First-principles data

| crystal | symmetry | method | remark | energy of formation [eV per atom] |
|---|---|---|---|---|
| Zr₃SiO | Cmcm | rSCAN | doubtful: it includes the strain energy of another functional's geometry | -1.7 |
| Ti3C | R-3c | r2SCAN | - | -0.5 |
| SrCa2S3 | P-3m1 | PBEsol | - | -2.2 |
| NaGaSSe | I2₁2₁2₁ | LDA | - | -0.9 |